DFT (PBEsol) gives Y₆As₂P₃Bi (C2, monoclinic) an atomic volume of 23.9 Å³ per atom.